r2SCAN+rVV10 run on Cs2MgGeTe4 (space group C2) finished: D_calc = 4.45 g cm⁻³, formation energy with respect to competing phases = 8 meV atom⁻¹, cohesive energy Ec = 3.06 eV atom⁻¹
r²SCAN run on Cs₂PbGe(0 0 1) surface (space group P4̄2c, #112) finished: ionization potential (IP) = 2.24 eV
r²SCAN run on Sr2HfO4 (space group Pbam) finished: atomic volume = 14.8 Å^3/atom
r²SCAN run on Mg₅SeS₄ (space group I4/mmm, #139) finished: atomic volume = 18.2 Å^3/atom
r2SCAN+U run on FeGaRh₂O₆ (space group Pc, #7) finished: computed VBM–CBM gap = 1.61 eV
r2SCANh run on Lu₃Ga₂Al₃O₁₂ garnet finished: computed smallest valence-to-conduction band separation at the same k-point = 6.14 eV, D_calc = 7.21 g cm⁻³, formation energy with respect to competing phases = 15 meV atom⁻¹
r2SCAN+U run on Fe2CrTi2O8 (space group Pc) finished: bulk elastic modulus = 190 GPa
BSE on r2SCAN run on BeRuNOF5 (space group P-1) finished: X-ray linear dichroism (XLD) at the oxygen K edge = 10.28 Mb, E_CBM − E_peak for the first O K-edge XANES peak (BSE) = 5.3 eV
r²SCAN run on ScInO (space group R-3m), (0001) surface finished: work function = 2.96 eV
strained cells' stresses (r2SCAN) run on CsCu₃S₂ (space group P3̄m1, #164), temperature: 900, bands: hse06, carriers: holes, doping: 19 finished: longitudinal elastic modulus (AMSET input) = 31 GPa
r2SCAN+U run on Ca₂AgNi₂(AsO₄)₃ (space group C2/c, #15) finished: shear modulus G = 47 GPa, elastic modulus = 124 GPa
r2SCAN+rVV10 run on VO₂F (space group Pnma, #62) finished: D_calc = 3.60 g cm⁻³, formation energy with respect to competing phases = 8 meV atom⁻¹, cohesive energy Ec = 5.54 eV atom⁻¹